{"formula": "tetragonal platinum monosulfide", "xc": "SCAN", "energy of formation [eV per atom]": -0.59, "measured": "formation enthalpy -20.18 kcal/mol (298 K)"}
{"formula": "tetragonal Al1 Au1 O2", "sg": "P4/mmm", "xc": "vdW-DF2", "remark": "doubtful: it includes the strain energy of another functional's geometry", "energy of formation [eV per atom]": -1.41}
{"formula": "orthorhombic Ag5 Au1 Sn2", "sg": "Amm2", "xc": "DFT (PBE)", "remark": "doubtful: it includes the strain energy of another functional's geometry", "energy of formation [eV per atom]": 0.02}
{"formula": "cubic perovskite potassium bismuthate", "xc": "rSCAN", "energy of formation [eV per atom]": -1.25}